Crystal	System	Functional	Remark	Result
SiF3N(CH3)2 on (010)-oriented NiSi with a mixed Ni/Si terminating layer (crystal axes chosen so that b < a < c)	-	detailed balance with unit sticking on r2SCAN+rVV10//rev-vdW-DF2	the same calculation in rev-vdW-DF2 missed its lab check on binding energies	log10 k_des (s⁻¹) at 200 °C 9.9; log10 k_des (s⁻¹) at 300 °C 11.2; log10 k_des (s⁻¹) at 400 °C 12.1
gaseous MnCp(CO)(PH3)	name: carbonyl(cyclopentadienyl)(phosphine)manganese	r2SCAN-D4//ωB97X-D3(BJ)	not checked against measurements	E(neutral) − E(anion) at the anion's equilibrium geometry 1.11 eV
free-standing (001) slab of monoclinic (P21/c) Hf0.5Zr0.5O2 with 6 cation layers	Hf and Zr in alternate planes, 2×1 cell, bare, doped with 2 Dy for Hf and 1 O vacancy per 53 Å² cell, dopants in the outermost cation layer at the face with the lower vacuum level before doping	r2SCAN+rVV10	not checked against measurements	energy of solution per Dy ion, bixbyite Dy2O3 taken up, monoclinic HfO2 given off -0.222 eV per Dy; doping-induced change in the vacuum-level step (face with the higher undoped vacuum level minus face with the lower) 0.65 eV
single Ge adatom on Cl-terminated Si(111) (one Cl per surface Si atom)	-	rev-vdW-DF2	not checked against measurements; the adatom is metastable, as it's lower once it enters or rearranges the surface	E_ads (vs. isolated atom, negative = bound) -1.253 eV